{"compound": "Li2TaPO6", "space_group": "P4/m", "method": "DFT-PBE", "remark": "without LO-TO splitting", "highest optical phonon frequency at Γ [cm^-1]": 928}
{"compound": "tetragonal SnHf3O8", "space_group": "P4/mmm, no. 123", "method": "DFT-PBE", "theoretical E_g (direct) [eV]": 1.672}
{"compound": "pyrochlore Y2Ge2O7", "space_group": "Fd-3m, no. 227", "system": "[111] axis strained uniaxially by +1.2%", "method": "DFT-r2SCAN", "cell length a [Å]": 9.944, "density ρ [g cm⁻³]": 5.878, "average distance from each atom to its closest neighbor [Å]": 1.977, "shortest Ge–neighbor distance in the first coordination shell [Å]": 1.907, "first-shell Ge bond distance (max.) [Å]": 1.932, "avg. transverse strain ε_T [%]": -0.317}
{"compound": "cubic Mn", "space_group": "Im-3m, no. 229", "method": "DFT-PBEsol", "average DOS within approximately ±0.2 eV of the Fermi level [states/eV per atom]": 2.010, "average band velocity magnitude at E_F [10⁵ m/s]": 2.890, "spin polarisation in the vicinity of the Fermi level [%]": 36.49, "modulus of rigidity (Hill average) [GPa]": 53.45, "Young's modulus (Voigt–Reuss–Hill average) [GPa]": 149.9, "C11 [GPa]": 264.1, "experiment": "Mn (I-43m): Young's modulus = 191 GPa (293 K, annealed); Mn (α, I-43m): shear modulus = 79.5 GPa"}
{"compound": "HfV4C3", "space_group": "P63/mmc", "method": "PET-MAD-S 1.6 (machine-learned potential)", "heat of formation [eV/atom]": -0.5}
{"compound": "trigonal SnSbBr", "space_group": "P3m1, no. 156", "system": "using the SnAsBr cell parameters", "method": "r2SCAN+D3(BJ)", "average distance from each atom to its closest neighbor [Å]": 2.888, "⟨d_NN⟩ (Sb site, 3-fold coordination) [Å]": 2.806}
{"compound": "monoclinic Zn4CdMg3Te8", "space_group": "Pm, no. 6", "method": "mBJ", "hole effective mass m_h* harmonically averaged over directions [m₀]": 0.467}
{"compound": "cubic AlSc2Mg", "space_group": "Fm-3m, no. 225", "method": "MACE-MPA-0 (machine-learned potential)", "lowest Γ-point phonon frequency excluding acoustic modes (imaginary reported as negative) [cm^-1]": 193.7}